With r2SCAN, we obtain for MnNi4Pt (F-43m) an absorption of a small sphere in water (400 to 700 nm) of 13 μm²/μm³ and an absorption of a small sphere in water (700 to 1350 nm) of 4.4 μm²/μm³. With r2SCAN+rVV10, we obtain for Nb2CSe2 (R-3m) an interband ε2 (3 eV) of 14 and an interband ε2 (5 eV) of 9.5. With r2SCAN, we obtain for Ba4AuIn3 (P4/mmm) (remark: metallic, and in good metals electrons carry most of the heat) a bulk over shear modulus of 1.78, a longitudinal sound speed of 2.69 km/s, a transverse sound speed of 1.52 km/s, a mean sound speed of 1.69 km/s, a Debye temperature of 151 K and a minimum lattice thermal conductivity of 0.29 W/(m K). With r2SCAN+U+rVV10, we obtain for Mn(AsF6)2 (P-1) a bulk over shear modulus of 1.68, a longitudinal sound speed of 3.39 km/s, a transverse sound speed of 1.95 km/s, a mean sound speed of 2.17 km/s, a Debye temperature of 280 K and a minimum lattice thermal conductivity of 0.76 W/(m K). With r2SCAN+rVV10, we obtain for HgSb2Se4 (C2/m) a theoretical least direct gap of 0.82 eV and a theoretical band gap with spin-orbit coupling of 0.77 eV. Calculations on KSrP (Pnma) with r2SCAN+rVV10 yield an electron effective mass of 0.27 electron masses. With r2SCAN, we obtain for Sc5CuAg4 (P4/mmm) a colour CIELAB (L*) of 66, a colour CIELAB (a*) of 10, a colour CIELAB (b*) of -1 and a colour CIELAB (C*) of 10. With r2SCAN, we obtain for Pd5In (C2/m) an electrons per atom (filled shells, Pd 4d) of 9.3, a band centre from the Fermi level (filled shells, Pd 4d) of -2.45 eV, an electrons per atom (filled shells, In 5s) of 1.1, a band centre from the Fermi level (filled shells, In 5s) of -6.40 eV, an electrons per atom (filled shells, In 5p) of 1.9 and a band centre from the Fermi level (filled shells, In 5p) of -3.62 eV.